Calculated properties

According to a learned potential, quasi-harmonic to first order, on a structure that the potential relaxed and DFT didn't, TaBO4 [I4_1/amd] has an axial thermal expansivity (1/c)(dc/dT) at 300 K from an ML potential of 2.6 ppm/K.
At the a learned potential, quasi-harmonic to first order, on a structure that the potential relaxed and DFT didn't level, TiNi4H [Cmmm] shows an axial thermal expansivity (1/c)(dc/dT) at 300 K from an ML potential of 10.2 ppm/K.
According to a learned potential, quasi-harmonic to first order, on a structure that the potential relaxed and DFT didn't, MgNi2Sn [Fm-3m] has an axial thermal expansivity (1/c)(dc/dT) at 300 K from an ML potential of 16.2 ppm/K.
According to a learned potential, quasi-harmonic to first order, on a structure that the potential relaxed and DFT didn't, Ir2Si3Te3 [R-3] has an axial thermal expansivity (1/c)(dc/dT) at 300 K from an ML potential of 6.6 ppm/K.
At the a learned potential, quasi-harmonic to first order, on a structure that the potential relaxed and DFT didn't level, OsSi2 [Cmce] shows an axial thermal expansivity (1/c)(dc/dT) at 300 K from an ML potential of 5.6 ppm/K.